Task: estimate the optB88-vdW//rev-vdW-DF2 result for the net reaction MoI4(gas) + 2 CH3OH(gas) → Mo(solid) + 2 HCHO(gas) + 4 HI(gas) (remark: this method missed its lab check, putting depositions too far uphill).
Answer: reaction energy (electronic) 3.50 eV, Gibbs free energy change at 200 °C for gaseous reactants and products each at 1 bar 1.04 eV, Gibbs free energy change at 300 °C for gaseous reactants and products each at 1 bar 0.67 eV and Gibbs free energy change at 400 °C for gaseous reactants and products each at 1 bar 0.29 eV

Task: estimate the r2SCAN+rVV10//rev-vdW-DF2 result for the reaction Rh(acac)(CO)2(g) + 3/2 Al(CH3)3(g) → Rh(s) + 3/2 Al(acac)(CH3)2(g) + 1/8 Hacac(g) + 3/8 CO2(g) (Hacac: acetylacetone (enol), acac: acetylacetonate) (remark: this method missed its lab check, putting depositions too far uphill).
Answer: reaction energy (electronic) -4.56 eV, Gibbs free energy change at 200 °C for gaseous reactants and products each at 1 bar -3.65 eV, Gibbs free energy change at 300 °C for gaseous reactants and products each at 1 bar -3.49 eV and Gibbs free energy change at 400 °C for gaseous reactants and products each at 1 bar -3.33 eV

Q: What does rev-vdW-DF2 give for the reaction Ru(cod)(CO)3(g) + 8 HCOOH(g) → Ru(s) + 19 CO(g) + 14 H2(g) (cod: 1,5-cyclooctadiene) (remark: this method missed its lab check, putting depositions too far uphill)?
A: The reaction energy (electronic) is 22.66 eV, the Gibbs free energy change at 200 °C for gaseous reactants and products each at 1 bar is 2.76 eV, the Gibbs free energy change at 300 °C for gaseous reactants and products each at 1 bar is -0.59 eV and the Gibbs free energy change at 400 °C for gaseous reactants and products each at 1 bar is -3.96 eV.

Task: estimate the rev-vdW-DF2 result for the reaction 1/2 [IrCl3]2(g) + 1/2 SiH3N(CH3)2(g) → Ir(s) + 1/2 SiHCl3(g) + 1/2 CH3NCH2(g) + 3/2 HCl(g) (remark: this method missed its lab check, putting depositions too far uphill).
Answer: reaction energy (electronic) -2.38 eV, Gibbs free energy change at 200 °C for gaseous reactants and products each at 1 bar -3.42 eV, Gibbs free energy change at 300 °C for gaseous reactants and products each at 1 bar -3.61 eV and Gibbs free energy change at 400 °C for gaseous reactants and products each at 1 bar -3.81 eV

Q: What does rev-vdW-DF2 give for the reaction TiI4(g) + 3/5 [AlI3]2(g) + 7/2 H2(g) → TiAl(s) + 1/5 AlI3(g) + 7 HI(g) (remark: this method missed its lab check, putting depositions too far uphill)?
A: The reaction energy (electronic) is 6.98 eV, the Gibbs free energy change at 200 °C for gaseous reactants and products each at 1 bar is 5.26 eV, the Gibbs free energy change at 300 °C for gaseous reactants and products each at 1 bar is 4.95 eV and the Gibbs free energy change at 400 °C for gaseous reactants and products each at 1 bar is 4.64 eV.

Task: estimate the r2SCAN+rVV10//rev-vdW-DF2 result for the reaction Ni(CH2CHCH2)Cp(g) + 6 SiH2I2(g) → NiSi2(s) + CpH(g) + 4 SiHI3(g) + CH3CHCH2(g) + 3 H2(g) (remark: this method missed its lab check, putting depositions too far uphill).
Answer: reaction energy (electronic) -2.39 eV, Gibbs free energy change at 200 °C for gaseous reactants and products each at 1 bar -3.23 eV, Gibbs free energy change at 300 °C for gaseous reactants and products each at 1 bar -3.42 eV and Gibbs free energy change at 400 °C for gaseous reactants and products each at 1 bar -3.61 eV